Within r2SCAN, Ti₃Ru₄Al (space group R3̄m, #166) is found to have an absorption cross section per unit volume of a small sphere in water from 400 to 700 nm of 6.4 μm²/μm³ and an absorption cross section per unit volume of a small sphere in water from 700 to 1350 nm of 2.3 μm²/μm³.
Li₂PaCoH₈ (space group P2/m, #10) was studied in r2SCAN, where its absorption cross section per unit volume of a small sphere in water from 400 to 700 nm equals 5.6 μm²/μm³ and its absorption cross section per unit volume of a small sphere in water from 700 to 1350 nm equals 14 μm²/μm³.
Within r2SCAN, MoNiSi (space group P21/m) is found to have an absorption cross section per unit volume of a small sphere in water from 400 to 700 nm of 13 μm²/μm³ and an absorption cross section per unit volume of a small sphere in water from 700 to 1350 nm of 4.8 μm²/μm³.
Within r2SCAN+rVV10, Pd₃PtIn₂Te₆ (space group P3̄m1, #164) is found to have an absorption cross section per unit volume of a small sphere in water from 400 to 700 nm of 16 μm²/μm³ and an absorption cross section per unit volume of a small sphere in water from 700 to 1350 nm of 3.5 μm²/μm³.
Ca₂Ir₃ZnSi₄ (space group P4̄m2, #115) was studied in r2SCAN, where its absorption cross section per unit volume of a small sphere in water from 400 to 700 nm equals 26 μm²/μm³ and its absorption cross section per unit volume of a small sphere in water from 700 to 1350 nm equals 4.0 μm²/μm³.
Pd₄AgB (space group Immm, #71) was studied in r2SCAN, where its absorption cross section per unit volume of a small sphere in water from 400 to 700 nm equals 19 μm²/μm³ and its absorption cross section per unit volume of a small sphere in water from 700 to 1350 nm equals 4.4 μm²/μm³.
Within r2SCAN, BaLa (space group P4/nmm, #129) is found to have an absorption cross section per unit volume of a small sphere in water from 400 to 700 nm of 29 μm²/μm³ and an absorption cross section per unit volume of a small sphere in water from 700 to 1350 nm of 6.1 μm²/μm³.
MgZr₄Ir₅ (space group P4/mmm, #123) was studied in r2SCAN, where its absorption cross section per unit volume of a small sphere in water from 400 to 700 nm equals 15 μm²/μm³ and its absorption cross section per unit volume of a small sphere in water from 700 to 1350 nm equals 5.2 μm²/μm³.